Calculated properties

Calculations on LaZn2 (space group Fd-3m) with DFT (PBE) yield a B_0 of 58 GPa.
Calculations on GeHfO4 (space group P63mc) with r2SCAN meta-GGA yield an E_form of -2.7 eV atom⁻¹.
With DFT-LDA, we obtain for Fe4InAgO8 (space group F-43m) (remark: not the ground state; doubtful: it includes the strain energy of another functional's geometry) an E_form of -1.3 eV atom⁻¹.
With DFT (PBEsol), we obtain for NbMnB4 (space group Pmmm) a density of states within about 0.4 eV of the Fermi energy of 0.392 states/eV per atom and a highest spin magnetic moment among all atomic sites of 1.983 μB.